{"formula": "rock-salt LaTe", "sg": "Fm-3m", "case": "Br substituting for Te, 1 in 16", "xc": "AM05", "remark": "doubtful: it includes the strain energy of another functional's geometry", "substitution energy [eV]": 0.24}
{"formula": "C3NbSi2", "sg": "P3m1", "case": "B_C (next to 1 Nb and 3 Si), 1 of 12 replaced", "xc": "PET-OMat-S (machine-learned potential)", "substitution energy [eV]": 1.18}
{"formula": "CrMo3C2N2", "sg": "P-3m1", "case": "O substituting for N, 1 in 8", "xc": "r2SCAN meta-GGA", "remark": "doubtful", "substitution energy [eV]": -1.34}
{"formula": "Co4NiSi10", "sg": "C2/m", "case": "Ge_Si (site 4 of 5), 1 of 30 replaced", "xc": "r2SCAN meta-GGA", "substitution energy [eV]": 0.69}